{"compound": "isolated system of one neutral technetium atom and one neutral lanthanum atom", "system": "lowest-energy state found, classical scattering from the repulsive branch, as a function of c.m. collision energy", "method": "scalar-relativistic MP2", "remark": "not checked against measurements; less sure, as one determinant describes the pair poorly; far from CCSD(T), as second order isn't enough", "momentum-transfer cross section (at 1000 eV) [Å²]": 1.96, "momentum-transfer cross section (at 3000 eV) [Å²]": 1.07}
{"compound": "the gas-phase reaction H2O + Si(NH2)4 → NH3 + Si(OH)(NH2)3", "system": "second reactant: a molecular model of an amino group; surface modeled: silicon nitride", "method": "ωB97M-V//ωB97X-D3(BJ)", "remark": "not checked against measurements", "activation enthalpy at 298 K (from separated reactants, singlet path) [kJ/mol]": 71.2}
{"compound": "the reaction B2* → 2 B* on Si-terminated CoSi2(111)", "method": "harmonic transition-state theory on optB88-vdW//rev-vdW-DF2", "remark": "the same calculation in rev-vdW-DF2 missed its lab check on barriers; the saddle has no imaginary mode on a rigid slab; the barrier may be too low, as DFT didn't follow the whole path", "log10 of the forward rate constant in s⁻¹ (200 °C)": -3.5, "log10 of the forward rate constant in s⁻¹ (300 °C)": -0.6, "log10 of the forward rate constant in s⁻¹ (400 °C)": 1.4, "log10 of the backward rate constant in s⁻¹ (300 °C, per site at unit coverages)": 6.6}
{"compound": "gas-phase ion-pair formation e⁻ + La(vinyl)Cl2 → La(vinyl)Cl⁺ + Cl⁻ + e⁻", "method": "ωB97M-V//ωB97X-D3(BJ)", "remark": "not checked against measurements", "thermochemical threshold energy at 0 K [eV]": 7.15}